{"formula": "Re3Si", "sg": "Pm-3n, no. 223", "xc": "WC", "near-Fermi-level density of states (DOS, window half-width ≈ 0.2 eV) [states/eV per atom]": 0.932}